Simulation summary

r²SCAN predicts that monoclinic Ba2Rh2Sn (C2/c, monoclinic) has an average volume of barium atoms by Bader partitioning of 26.8 Å³, an average volume of rhodium atoms by Bader partitioning of 25.8 Å³ and an average volume of tin atoms by Bader partitioning of 28.1 Å³.
r2SCAN+rVV10 shifted to the HSE06 gap predicts that Cs3TlAu6S5 (P31m) has a refractive index extrapolated to infinite wavelength of 2.27, a high-frequency dielectric constant ε∞ of 5.15, a 589 nm refractive index of 2.41, an optical birefringence (λ → ∞) of 0.186, a birefringence at 589 nm of 0.230 and an Abbe number (νd) of 12.
r²SCAN gives trigonal Ta3Mn8Ga (P3m1, trigonal) an ωp of 1.14 eV, a square root of the mean-square Fermi velocity of 1.17 ×10⁵ m/s, a ρλ of 48.3 ×10⁻¹⁶ Ω m², a minimum plasma energy ħω_p of 1.09 eV, a maximum plasma energy ħω_p of 1.24 eV and a resistivity–mean free path product along the best axis of 41.7 ×10⁻¹⁶ Ω m².
r²SCAN predicts that tetragonal Pd7SnBi2P2 (I4/mmm, tetragonal) has an average volume of palladium atoms by Bader partitioning of 18.1 Å³, an average volume of tin atoms by Bader partitioning of 16.0 Å³, an average volume of bismuth atoms by Bader partitioning of 26.0 Å³ and an average volume of phosphorus atoms by Bader partitioning of 17.6 Å³.
r²SCAN predicts that trigonal Na4Se3S (P3m1, trigonal) has a Vzz(S) of 26.6 ×10²¹ V/m², an asymmetry parameter of the electric field gradient at S of 0.00, a S quadrupolar coupling magnitude of 44.6 MHz and a highest zero-field quadrupole resonance frequency of the S nuclei of 22.3 MHz.
r²SCAN predicts that monoclinic Ag2Mo2O7 (P21/c) has a hydrostatic pressure coefficient of the energy gap of -50.6 meV/GPa, a calculated bandgap volume deformation potential αV of 3.27 eV, a calculated direct-gap volume deformation potential aV of 3.30 eV and an incompressibility K of 64.7 GPa.
r2SCAN+U gives orthorhombic Cu3O2(SeO4) (Cmcm, orthorhombic) an E_form of -0.7 eV/atom.
r²SCAN predicts that Pt2VGe (Pmma) has a Pt–Ge nearest-neighbor distance of 2.51 Å and a V–Ge nearest-neighbor distance of 2.63 Å.